Calculated properties

[HSE06] Ti4P3 (I-43d), neutral N interstitial, 28-atom cell, P-rich (remark: doubtful: it includes the strain energy of another functional's geometry): formation energy = 1.2 eV
[r²SCAN] rhombohedral SnB2TiO6 (#148), O_i^{0}, 40 atoms per supercell, pure elements as reference: formation energy = -0.9 eV
[r2SCAN+rVV10] triclinic ordered W0.75Mo0.25S0.75Te1.25 (#1), V_Te^{0} (site 3 of 5), 24 atoms per supercell, pure elements as reference: formation energy = 2.6 eV
[MACE-MPA-0 (machine-learned potential)] Cd3HgSe3Te (P3m1), neutral Se-on-Te antisite, 32-atom cell, from the pure elements: formation energy = -0.2 eV
[PBEsol] tetragonal LaYPd6 (#123), Y_Pd^{0} (next to 8 Pd and 4 Y), 32 atoms per supercell, pure elements as reference (remark: doubtful): formation energy = 0.4 eV
[MACE-MPA-0 (machine-learned potential)] SrAg8Ga4 (C2/m), neutral Ag vacancy (10-fold site), 26-atom cell, from the pure elements: formation energy = 0.5 eV
[PET-MAD-S 1.6 (machine-learned potential)] monoclinic ordered Cd0.4Hg0.6Te (#8), V_Cd^{0}, 30 atoms per supercell, pure elements as reference: formation energy = 2.3 eV
[SevenNet-0 (machine-learned potential)] Ba2SrAg6 (P-31m), neutral C interstitial, 27-atom cell, from the pure elements: formation energy = 3.2 eV
[r²SCAN] BaAu3Bi3 (P63/m), neutral Au vacancy, 28-atom cell, from the pure elements: formation energy = 0.6 eV
[r²SCAN] tetragonal Ti2MnPt2PdAl2 (#115), V_Al^{0}, 32 atoms per supercell, pure elements as reference (remark: doubtful: it includes the strain energy of another functional's geometry): formation energy = 2.6 eV
[r²SCAN] monoclinic NiSnTe4 (#10), V_Te^{0} (next to 2 Ni), 24 atoms per supercell, pure elements as reference (remark: doubtful: it includes the strain energy of another functional's geometry): formation energy = 0.4 eV
[r²SCAN] tetragonal YRh3P (#107), P_i^{0}, 25 atoms per supercell, pure elements as reference: formation energy = 0.4 eV
[LDA] monoclinic Ag3Al5 (#10), V_Ag^{0} (next to 6 Ag and 6 Al), in the silver-rich limit, using a cell of 32 atoms (remark: doubtful: it includes the strain energy of another functional's geometry): formation energy = 0.9 eV
[PBEsol] monoclinic InGa4AlSb6 (#8), Ga_Sb^{0} (site 3 of 4), 36 atoms per supercell, pure elements as reference (remark: doubtful): formation energy = 1.1 eV
[PET-OMat-S (machine-learned potential)] tetragonal FeCo2Ga4 (#139), Fe_Ga^{0}, 28 atoms per supercell, pure elements as reference: formation energy = 0.4 eV
[PBEsol] hexagonal Ti4SiC2Sb (#187), Sb_Ti^{0} (site 1 of 2), 32 atoms per supercell, pure elements as reference: formation energy = 5.1 eV